Calculated properties

TlAgB2Br8 in R-3
functional: HSE06
theoretical min. direct gap: 4.74 eV
theoretical E$_g$^SOC: 4.39 eV
theoretical min. direct gap (incl. SOC): 4.43 eV

IrYO$_4$ in P2$_1$/c
functional: r2SCAN
mean Bader effective charge Q$_B$ of Y: 2.28 e
mean Bader effective charge Q$_B$ of Ir: 2.08 e
mean Bader effective charge Q$_B$ of O: -1.09 e